1. chalcopyrite NaPN2 (I-42d): r²SCAN formation energy -0.80 eV atom⁻¹
2. AsSeCl (P21/m, #11): rVV10 formation energy -0.46 eV atom⁻¹
3. MgGe2S2Se (I4/mmm, #139): PET-OMAD-S (machine-learned potential) formation energy -0.61 eV atom⁻¹
4. CaNiMnGe2 (I-4m2, #119): RPA@PBEsol (remark: doubtful: it includes the strain energy of another functional's geometry) formation energy -0.45 eV atom⁻¹
5. Rh3Ge2 (P-3m1, #164): r²SCAN formation energy -0.52 eV atom⁻¹
6. TiSnTe6 (Pm, #6): rVV10 formation energy -0.20 eV atom⁻¹
7. Li2CuBi (Cmcm, #63): PET-MAD-S 1.6 (machine-learned potential) formation energy -0.30 eV atom⁻¹
8. LaCu4In (F-43m, #216): r2SCAN+D3(BJ) formation energy -0.22 eV atom⁻¹
9. AuCuAl2O4 (P-6m2, #187): GGA-PBEsol formation energy -2.07 eV atom⁻¹
10. Y2GaSi2 (Immm): optB88-vdW formation energy -0.70 eV atom⁻¹
11. VNiGa2 (P4/mmm, #123): HSE formation energy -0.38 eV atom⁻¹
12. HgIn4As4S (R3m, #160): mBEEF (remark: doubtful: it includes the strain energy of another functional's geometry) formation energy -0.32 eV atom⁻¹
13. IrPtAl2 (Fm-3m, #225): GGA-PBEsol formation energy -0.87 eV atom⁻¹
14. YPd6Al (P4/mmm, #123): MACE-MPA-0 (machine-learned potential) formation energy -0.73 eV atom⁻¹
15. NaLi3Be2Te2S2 (Cm): HSE formation energy -1.00 eV atom⁻¹
16. Ag2CuPSe4 (I-4, #82): GGA-PBEsol formation energy -0.09 eV atom⁻¹
17. Ti3Fe2Ga3 (P-62m, #189): GGA-PBEsol formation energy -0.46 eV atom⁻¹
18. V2IrC (R-3m, #166): RPA@r2SCAN formation energy -0.53 eV atom⁻¹
19. ordered Sn0.375Si0.625 (I-42m, #121): vdW-DF3-opt2 formation energy 0.14 eV atom⁻¹
20. NaZnSb (F-43m): GGA-PBEsol formation energy -0.15 eV atom⁻¹
21. NbZrTa2Ge2 (I4mm, #107): PET-MAD-S 1.6 (machine-learned potential) formation energy -0.56 eV atom⁻¹
22. ZrPtZn2 (Cmcm): SOGGA formation energy -0.63 eV atom⁻¹
23. ordered Hg0.25Zn0.75Se0.25Te0.75 (Pmm2, #25): DFT-LDA formation energy -0.39 eV atom⁻¹
24. ordered LiBr0.2I0.8 (I4/mmm, #139): rSCAN (remark: doubtful: it includes the strain energy of another functional's geometry) formation energy -1.53 eV atom⁻¹